crystal & space group & case & method & result \\
\hline
AlBN2 & Pmc21 & - & DFT-PBEsol & unit cell dimension a 2.818 Å; b-axis lattice constant 5.023 Å; lattice parameter c 4.559 Å \\
Sr2PbTiO6 & P4mm & vanadium replacing Ti, on 1 of 4 sublattice sites & DFT-PBE & unit cell dimension a 3.928 Å; lattice parameter c 9.808 Å; mean separation between the doped site and its nearest neighbour (NN) 1.668 Å; ΔV/V (per-atom volumes) 0.091 % \\
Al3GaSb3Bi & Pmm2 & - & DFT-PBEsol & unit cell dimension a 4.382 Å; b-axis lattice constant 8.767 Å; lattice parameter c 6.172 Å \\
CdZn3O4 & Pm & - & DFT-PBEsol & unit cell dimension a 5.359 Å; b-axis lattice constant 3.293 Å; lattice parameter c 5.793 Å \\
MoReS2Te2 & Imm2 & - & DFT-PBE & unit cell dimension a 7.066 Å; b-axis lattice constant 7.366 Å; lattice parameter c 10.33 Å; mass density 7.433 g/cc; mean nearest-neighbour distance 2.505 Å; minimum nearest-neighbour distance 2.352 Å \\
InGaZnO4 & R3m & F replacing O (next to 1 Ga and 3 Zn), doped with 6.25% fluorine & DFT-PBE & unit cell dimension a 3.373 Å; lattice parameter c 26.54 Å; mean dopant-site bond length (CN = 4) 2.214 Å; ΔV/V (per-atom volumes) 2.258 % \\
CoAgAl2 & P4mm & - & DFT-PBEsol & unit cell dimension a 3.199 Å; lattice parameter c 5.518 Å; mass density 6.493 g/cc; mean nearest-neighbour distance 2.500 Å; minimum nearest-neighbour distance 2.443 Å \\
GeSb2Se4 & - & Bi replacing Se (next to 3 Ge) in a sheet, on 1 of 16 sublattice sites & DFT-PBEsol & unit cell dimension a 3.976 Å; distance between the outermost atomic planes 10.55 Å; mean dopant-site bond length (CN = 3) 2.808 Å; ΔA_atom/A_atom 1.440 % \\